Computed values

Compound	Symmetry	Theory	Result
Y3IrPt2Zn3	P-62m, no. 189	DFT (r2SCAN)	ω_p 3.38 eV; RMS Fermi velocity 3.97 ×10⁵ m/s; product of electrical resistivity ρ and carrier mean free path λ 18.4 ×10⁻¹⁶ Ω m²; plasma frequency along the direction where it is lowest 2.92 eV; largest principal plasma frequency 4.15 eV; resistivity scaling figure of merit ρλ for the best axis 11.2 ×10⁻¹⁶ Ω m²
Sr3Al2HfO9	P-3m1, no. 164	DFT (r2SCAN)	Hf quadrupolar coupling constant C_Q (absolute value) 433 MHz; frequency of the uppermost Hf NQR line 92.7 MHz
C8H6CuN8	C2/c, no. 15	r2SCAN+rVV10	m_e* (DOS) 15 m₀; effective density of states in the conduction band at 300 K 1.5e+21 cm⁻³; energy separation to the next conduction band of the same spin 0.00 eV; energy separation to the opposite-spin conduction band minimum 1.95 eV; effective mass of holes 8.3 m₀; DOS effective mass m*_DOS (holes) 6.3 m₀
Rh6In5Al	Cmmm	DFT (r2SCAN)	abs. cross section per particle volume (small sphere in water, 400–700 nm) 18 μm²/μm³; abs. cross section per particle volume (small sphere in water, 700–1350 nm) 7.7 μm²/μm³
Sc4GeCSb	Cmcm, no. 63	DFT (r2SCAN)	abs. cross section per particle volume (small sphere in water, 400–700 nm) 13 μm²/μm³; abs. cross section per particle volume (small sphere in water, 700–1350 nm) 6.2 μm²/μm³
AgCu5F12	P-1	DFT (r2SCAN)	electron effective mass m_e* (8° off the b-axis) 6.4 m₀; effective electron mass at 8° to the a direction 42 m₀
SrMg6Sn2	P4/mmm, no. 123	DFT (r2SCAN)	total DOS at the Fermi energy calculated with SOC 0.30 per eV per atom
Ce6Os2Pb	C2/m, no. 12	DFT (r2SCAN)	volume per atom 25.9 Å³/atom
KCu2(SO4)2(OH)·H2O	Cm, no. 8	DFT (r2SCAN)	enthalpy of formation -1.35 eV atom⁻¹
Ag5Sn2	C2/c	DFT (r2SCAN)	computed fundamental gap including spin–orbit effects 0.00 eV
Ca2Ir2B	Immm, no. 71	DFT (r2SCAN)	bare conduction-electron plasma energy E_p 3.58 eV; minimum unscreened ħω_p over polarizations 2.36 eV; position of the lowest plasmon resonance 11.82 eV; solar absorptance α_s (opaque) 54 %; VLT (10 nm film) 33 %; width of the hyperbolic region 0.00 eV
LaAc2ThBi4	P2/m, no. 10	r2SCAN+rVV10	bare conduction-electron plasma energy E_p 2.98 eV; position of the lowest plasmon resonance 0.79 eV; spectral width of the transmission window above the plasmon 0.33 eV; solar absorptance α_s (opaque) 62 %; VLT (10 nm film) 36 %; width of the hyperbolic region 0.00 eV
BaSrIr2N2	P-4m2, no. 115	DFT (r2SCAN)	shear modulus 53.0 GPa; E-modulus 138 GPa; Poisson's ratio 0.30; theoretical density 8.99 g cm⁻³; bulk modulus −V(∂P/∂V) 105 GPa; universal anisotropy index A^U 3.2
Li3Y2NpSe6	C2/m, no. 12	DFT (r2SCAN)	yttrium 4d occupation number per atom 1.8; neptunium 6d occupation number per atom 2.0; neptunium 5f occupation number per atom 4.2; neptunium 5f band centre (filled states only, valence band top at zero) -0.47 eV; selenium 4p occupation number per atom 4.8; selenium 4p band centre (filled states only, valence band top at zero) -2.78 eV
RbPaVO4	Imma, no. 74	hybrid DFT (HSE06)	computed E_g (direct) 2.69 eV; computed fundamental gap including spin–orbit effects 2.56 eV
Mg2PdAl	P63/mmc	DFT (r2SCAN)	palladium 4d occupation number per atom 9.5; normalized first moment of the occupied Pd 4d projected density of states about E_F -3.74 eV; aluminum 3p occupation number per atom 2.9; normalized first moment of the occupied Al 3p projected density of states about E_F -2.60 eV
HfNiP	P63/mmc, no. 194	DFT (r2SCAN)	real relative permittivity (n² − k²) at 633 nm 6.4; Im(ε) at 633 nm 14
Sr2Pt4GeAs3	P-4m2, no. 115	DFT (r2SCAN)	abs. cross section per particle volume (small sphere in water, 400–700 nm) 25 μm²/μm³; abs. cross section per particle volume (small sphere in water, 700–1350 nm) 7.2 μm²/μm³
Tl3UF8	I4/mmm, no. 139	r2SCAN+U	energy above the convex hull 4 meV per atom; theoretical density 7.24 g cm⁻³
BaSrPd4In2	P-6m2, no. 187	DFT (r2SCAN)	Ba 5d partial density of states at the Fermi level per eV per Ba atom 0.50; Sr 4d partial density of states at the Fermi level per eV per Sr atom 0.37; Pd 4d partial density of states at the Fermi level per eV per Pd atom 0.20; In 5s partial density of states at the Fermi level per eV per In atom 0.053; In 5p partial density of states at the Fermi level per eV per In atom 0.69
Nb2FeGe2	C2/m	DFT (r2SCAN)	⟨V_Bader⟩(Nb) 15.4 Å^3; ⟨V_Bader⟩(Fe) 12.3 Å^3; ⟨V_Bader⟩(Ge) 17.0 Å^3
Pd7AgGa2	I4/mmm, no. 139	DFT (r2SCAN)	⟨V_Bader⟩(Pd) 17.4 Å^3; ⟨V_Bader⟩(Ag) 15.5 Å^3; ⟨V_Bader⟩(Ga) 11.2 Å^3
Lu2HfIr3	P4/mmm, no. 123	DFT (r2SCAN)	iridium 5d occupation number per atom 8.0; normalized first moment of the occupied Ir 5d projected density of states about E_F -3.19 eV
Ba2SiS4	Pnma	r2SCAN+rVV10 shifted to the HSE06 gap	refractive index n_a at 589 nm 2.31; refractive index at 589 nm for light polarized along b 2.30; real part of the refractive index for E ∥ c at 589 nm 2.27